Simulation summary

| compound | space group | theory | remark | enthalpy of formation [eV/atom] |
|---|---|---|---|---|
| Al3GaSc2N6 | P3m1 | PBEsol | - | -1.33 |
| InZnNi2Pt2Sc2 | P-4m2 | LDA | doubtful: it includes the strain energy of another functional's geometry | -0.69 |